half-Heusler LiGaSi, zinc atom occupying a gallium lattice site (ZnGa), 1 in 16 by HSE → calculated widest gap in the density of states around E_F 0.469 eV, calculated energy separation between the highest filled and lowest empty states 0.000 eV
(001) Sn₄S₅ surface in I4/m, 5.5 Å film by r²SCAN → E_surf 0.2 J/m^2
Ba₂AgIn₇ in C222, magnesium atom occupying an indium lattice site (MgIn) (site 1 of 5), 1 in 21 by HSE → density of electronic states g(E) within roughly 0.4 eV on either side of the Fermi level 0.340 states/eV per atom
(001) YCoGe₂ surface in Cmcm, 8.2 Å film by GGA-PBEsol → E_surf 1.3 J/m^2
TiWAlC in P6̄m2, neutral aluminum vacancy defect (VAl) (next to 6 Al and 6 W), 32-atom cell by r²SCAN → average displacement of first-nearest-neighbor atoms away from the defect site -0.011 angstrom, largest displacement of a host atom 0.045 angstrom
RuNi₄Si₁₀ in C2/m, platinum atom occupying a nickel lattice site (PtNi) (site 2 of 2), 1 in 12 by HSE → density of electronic states g(E) within roughly 0.4 eV on either side of the Fermi level 0.187 states/eV per atom
Ti₂MnRh₂AuAlGa in I2₁2₁2₁ by r²SCAN → average nearest-neighbor distance around Al (CN = 13) 2.772 angstrom
Pb₃SSeTe in C2/m by LAK → calculated widest gap in the density of states around E_F 0.907 eV, calculated energy separation between the highest filled and lowest empty states 0.907 eV